Task: estimate the rev-vdW-DF2 on r2SCAN+rVV10 geometries result for Mo adatom on free-standing 1L 1H-WSe2 with a V_W + 3V_Se defect complex of adjacent sites, cut from the upper face (remark: not checked against measurements; leaving the opening costs more).
Answer: through-sheet diffusion barrier from the deepest site 1.37 eV

Task: estimate the rev-vdW-DF2 on r2SCAN+rVV10 geometries result for isolated Mn atom on substrate-free 1H-MoTe2 single layer with a through-thickness Te divacancy, one Te atom missing from each face at the same lateral site (remark: not checked against measurements; assumes that the spin changes freely; leaving the opening costs more).
Answer: through-sheet diffusion barrier from the deepest site 0.86 eV

Task: estimate the RPBE on r2SCAN+rVV10 geometries result for Nb/1H-MoSe2 free-standing monolayer with a four-Se vacancy cluster made of two adjacent empty columns (one Nb atom) (remark: not checked against measurements; leaving the opening costs more).
Answer: through-sheet diffusion barrier from the deepest site 0.87 eV

Q: What does HSE06+rVV10 on r2SCAN+rVV10 geometries give for Sn adatom on free-standing 1L 1H-MoS2 with one V_Mo point defect (remark: not checked against measurements; leaving the opening costs more)?
A: The through-sheet diffusion barrier from the deepest site is 2.34 eV.

Q: What does RPBE on r2SCAN+rVV10 geometries give for one Re atom on free-standing monolayer 1H-MoS2 with O in place of one S of the upper face (remark: not checked against measurements)?
A: The through-sheet diffusion barrier from the deepest site is 3.27 eV.

Task: estimate the HSE06+rVV10 on r2SCAN+rVV10 geometries result for 1T-PtSe2 monolayer, free-standing, with adjacent upper-face and lower-face Se vacancies at minimum separation and one In atom (remark: not checked against measurements; may not be converged; leaving the opening costs more).
Answer: through-sheet diffusion barrier from the deepest site 0.96 eV

Q: What does r2SCAN+rVV10 give for one Mo atom on free-standing single-layer 1T-PtSe2 with one Pt atom removed (remark: not checked against measurements; a much deeper state that heals the lattice may be missing; leaving the opening costs more; a lower state that displaces an atom of the sheet isn't counted)?
A: The through-sheet diffusion barrier from the deepest site is 3.19 eV.

Q: What does RPBE on r2SCAN+rVV10 geometries give for one Ta atom on an ideal, vacancy-free hexagonal bilayer SiO2 film (free-standing) (remark: not checked against measurements; a lower path may be missing; assumes that the spin changes freely)?
A: The through-sheet diffusion barrier from the deepest site is 2.99 eV.